First-principles data

SevenNet-l3i5 (machine-learned potential) predicts that a neutral La vacancy defect in tetragonal SrLa₂AlO in No. 123 (30-atom cell, from the pure elements) has a formation energy of 0.79 eV.
LDA predicts that a neutral Al interstitial in GaAlNP in Pmn21 (32-atom cell, from the pure elements) (remark: doubtful: it includes the strain energy of another functional's geometry) has a formation energy of 2.03 eV.
LDA gives cubic Mg₂Sc₆CO in No. 225 an electronic DOS in a window of about ±0.4 eV centered on the Fermi energy of 0.975 states/eV per atom.
rVV10 predicts that a sheet of Ca2HgBr6 in C2/m (3 layers) has a calculated minimum vertical band gap of 1.821 eV.
optB88-vdW predicts that a (110) thin film of CrRuIrGa (about 10 Å thick) (remark: not the ground state) has an electronic DOS in a window of about ±0.2 eV centered on the Fermi energy of 0.923 states/eV per atom, a degree of spin polarisation around E_F of 47.04 % and a maximum atom-resolved spin moment of 2.458 Bohr magnetons.
MACE-MPA-0 (machine-learned potential) predicts that monoclinic Sr₄Pb₄Si₃Ge in No. 6 has a ΔE_f of -0.25 eV per atom.
LDA predicts that rhombohedral LaH₂Cl in No. 166 has an orientationally averaged effective hole mass (harmonic average) of 0.475 m_e.
HISS gives tetragonal Y₈InSe₄ (1 0 1) in No. 87 (11.3 Å film) (remark: doubtful: it includes the strain energy of another functional's geometry) a surface energy per unit area of 1.06 J m-2.
r²SCAN gives an Ag dopant on a Ni site in B2 NiAl (1 in 16) a lattice constant a of 2.884 Å, a mean dopant-site bond length (CN = 8) of 2.587 Å and a volume change per atom of 2.203 %.
WC predicts that the (11-20) surface of AlBNP in P3m1 (7.9 Å film) has a VBM depth below vacuum of 5.23 eV.
HSE06 gives tetragonal Sr₂VInAl₂S₈ in No. 111 an atomic volume of 24.9 Å^3/atom.
optPBE-vdW predicts that tetragonal AgCu in No. 129 (remark: doubtful: it includes the strain energy of another functional's geometry) has a ΔE_f of 0.05 eV per atom.